Simulation summary

Calculations on a Bi-for-Sn substitution in tetragonal CdGa<sub>2</sub>SnAs<sub>4</sub> [No. 121] (1 out of 5) with DFT-r2SCAN yield a lattice constant a of 5.889 Å, a lattice constant c of 11.88 Å, a mean distance from the doped site to its 4 nearest neighbours of 2.762 Å and a change in volume per atom of 1.330 %.

With DFT-r2SCAN, we obtain for orthorhombic Ti<sub>2</sub>TaAl<sub>3</sub> [No. 65] a lattice constant a of 3.987 Å, a lattice constant b of 11.93 Å, a lattice constant c of 4.077 Å, a density of 6.127 g/cm³, a mean distance to the nearest neighbour of 2.808 Å and a shortest distance between two atoms of 2.800 Å.

Calculations on Rb5CuO2Te [P4/mmm] with DFT-r2SCAN yield a lattice constant a of 5.667 Å, a lattice constant c of 9.230 Å, a density of 3.644 g/cm³, a mean distance to the nearest neighbour of 2.599 Å and a mean distance from Cu to its 2 nearest neighbours of 1.795 Å.

With DFT-r2SCAN, we obtain for In substituting for Zn (site 2 of 2) in BeZn4S5 [I-4m2] (1 in 20) a lattice constant a of 3.747 Å, a lattice constant c of 26.82 Å, a mean distance from the doped site to its 4 nearest neighbours of 2.612 Å and a change in volume per atom of 1.835 %.